- Rb2NaWF6 (space group Fm-3m): HSE06 hybrid DFT size of the largest magnetic moment inside any tungsten atomic sphere 1.49 Bohr magnetons
- K2Np3O8(TeO3)2 (space group P-1, triclinic): HSE06 hybrid DFT size of the largest magnetic moment inside any neptunium atomic sphere 0.84 Bohr magnetons
- CrSiF6 (space group P-1, triclinic): HSE06 hybrid DFT size of the largest magnetic moment inside any chromium atomic sphere 3.20 Bohr magnetons
- AlMo4Se8 (space group F-43m): HSE06 hybrid DFT size of the largest magnetic moment inside any molybdenum atomic sphere 0.23 Bohr magnetons
- MgV2(PO4)2 (space group C2/c): HSE06 hybrid DFT size of the largest magnetic moment inside any vanadium atomic sphere 2.22 Bohr magnetons
- RbKCo2Br8 (rubidium potassium cobalt bromide) (space group P1, triclinic): HSE06 hybrid DFT size of the largest magnetic moment inside any cobalt atomic sphere 2.87 Bohr magnetons, size of the largest magnetic moment inside any bromine atomic sphere 0.17 Bohr magnetons
- K2AgCl4 (potassium silver chloride) (space group P4/mmm, tetragonal): HSE06 hybrid DFT size of the largest magnetic moment inside any silver atomic sphere 0.38 Bohr magnetons, size of the largest magnetic moment inside any chlorine atomic sphere 0.13 Bohr magnetons
- Tm2CuB4O10 (space group P21/c): HSE06 hybrid DFT (remark: 4f moments left out) size of the largest magnetic moment inside any copper atomic sphere 0.75 Bohr magnetons